Q: What does DFT-r2SCAN give for MnIrZn (I4mm)?
A: The largest atomic magnetic moment is 3.71 μB, the saturation magnetization is 0.00 T, the absolute value of the spin polarization at E_F is 0.0 % and the ferromagnetic stabilization energy relative to the lowest competing magnetic order is -78.8 meV per magnetic atom.

Q: What does r2SCAN+U give for K7Fe2F11 (potassium iron fluoride) (Cmmm)?
A: The largest atomic magnetic moment is 3.40 μB, the saturation magnetization is 0.00 T and the ferromagnetic stabilization energy relative to the lowest competing magnetic order is -33 meV per magnetic atom.

Task: estimate the DFT-PBE result for Gd6Mg2Zn intermetallic (Immm).
Answer: largest atomic magnetic moment 7.26 μB, saturation magnetization 0.00 T, absolute value of the spin polarization at E_F 0.0 % and ferromagnetic stabilization energy relative to the lowest competing magnetic order -6 meV per magnetic atom

Q: What does r2SCAN+U+rVV10 give for TiMoCl6 (titanium molybdenum chloride) (P312)?
A: The largest atomic magnetic moment is 2.13 μB, the saturation magnetization is 0.00 T and the ferromagnetic stabilization energy relative to the lowest competing magnetic order is -3 meV per magnetic atom.